{"compound": "Ni12Si3As", "space_group": "Im-3m", "method": "DFT-r2SCAN", "shear modulus [GPa]": 111, "Young's modulus [GPa]": 288}
{"compound": "Sm2Pt3Ge5", "space_group": "Ibam", "method": "DFT-r2SCAN", "shear modulus [GPa]": 44, "Young's modulus [GPa]": 117}
{"compound": "TaV₂O₆", "space_group": "P1", "method": "r2SCAN+U", "shear modulus [GPa]": 76, "Young's modulus [GPa]": 195}
{"compound": "PtIn", "space_group": "P6₃/mmc", "method": "DFT-r2SCAN", "shear modulus [GPa]": 33, "Young's modulus [GPa]": 91}
{"compound": "BaPbSe₂", "space_group": "C2/c", "method": "DFT-r2SCAN", "shear modulus [GPa]": 17, "Young's modulus [GPa]": 44}
{"compound": "Y₄AlSi₃", "space_group": "I4/mcm", "method": "DFT-r2SCAN", "shear modulus [GPa]": 47, "Young's modulus [GPa]": 117}
{"compound": "AgBe₂AlTe₄", "space_group": "Pmn2₁", "method": "r2SCAN+rVV10", "shear modulus [GPa]": 27, "Young's modulus [GPa]": 69}
{"compound": "Chevrel-phase MgMo3Se4", "space_group": "P-1", "method": "r2SCAN+rVV10", "shear modulus [GPa]": 38, "Young's modulus [GPa]": 98}
{"compound": "Be₄ZrN₄", "space_group": "C2/c", "method": "DFT-r2SCAN", "shear modulus [GPa]": 119, "Young's modulus [GPa]": 298}
{"compound": "LaLuSi2Se6", "space_group": "R3", "method": "DFT-r2SCAN", "shear modulus [GPa]": 11, "Young's modulus [GPa]": 28}
{"compound": "Fe3Ni9Zn2P7", "space_group": "P-6", "method": "DFT-r2SCAN", "shear modulus [GPa]": 41, "Young's modulus [GPa]": 113}
{"compound": "Sc₆Hf₂N₇", "space_group": "P1̄", "method": "DFT-r2SCAN", "shear modulus [GPa]": 155, "Young's modulus [GPa]": 369}